InSnS3 (P-31m) was studied in BEEF-vdW, where its calculated lowest direct bandgap equals 1.084 eV.